DFT results

formula; symmetry; system; theory; remark; ω_max(Γ) [1/cm]
hexagonal Tl2SbBr; P-6m2, #187; -; DFT-LDA; without LO-TO splitting; 154
tetragonal ordered In0.5Ga0.5N; P-4m2, #115; +4.5% uniaxial strain along [001], other dimensions held; GGA-PBEsol; without LO-TO splitting; 583
tetragonal ordered Ta0.5Nb0.5Se4; P422, #89; -; PET-OMat-S (machine-learned potential); without LO-TO splitting; 251
monoclinic ordered Sn0.5Si0.5O2; P2, #3; -; rigid-ion Morse (force field); without LO-TO splitting; 1005